Q: What does vdW-DF-C09 give for a (11-20)-oriented Ga2NP surface (space group P3m1) (7.0 Å film)?
A: The ionization potential is 5.26 eV.

Q: What does GGA-PBE give for a neutral In vacancy (next to 2 Ag and 2 As) in Ag2In2AsBr (space group Pmn21) (24-atom cell)?
A: The computed HOMO-LUMO gap is 0.000 eV.